compound, theory, remark, "segregation energy, E_seg, with respect to the most stable bulk site in Rh (negative for attraction) [eV]"
Si grain boundary diffusion along the Σ9 (114)[1-10] symmetric tilt boundary in fcc Rh, r2SCAN meta-GGA, this method missed its lab check, -0.41